First-principles data

K2NiF4-type dicalcium silicate in I4/mmm, no. 139 / r2SCAN / E(VB) − E(VB−1) 0.00 eV
monoclinic F$_{12}$ThZr$_{2}$ in C2/m, no. 12 / r2SCAN / E(VB) − E(VB−1) 0.00 eV
yavapaiite-type BaHfO$_{8}$P$_{2}$ / r2SCAN / E(VB) − E(VB−1) 0.01 eV
monoclinic C$_{16}$H$_{12}$CdN$_{6}$O$_{4}$ in C2/c, no. 15 / r2SCAN+rVV10 / E(VB) − E(VB−1) 0.00 eV
monoclinic C$_{7}$H$_{3}$N$_{4}$I in P2$_{1}$, no. 4 / r2SCAN+rVV10 / E(VB) − E(VB−1) 0.22 eV
Al2Te2BrCl in Cm / r2SCAN+rVV10 / E(VB) − E(VB−1) 0.04 eV
triclinic Na$_{2}$O$_{7}$Si$_{2}$Sn in P$\bar{1}$, no. 2 / r2SCAN / E(VB) − E(VB−1) 0.04 eV
orthorhombic AgCl$_{2}$K$_{5}$O$_{2}$ in Cmmm, no. 65 / r2SCAN+rVV10 / E(VB) − E(VB−1) 0.00 eV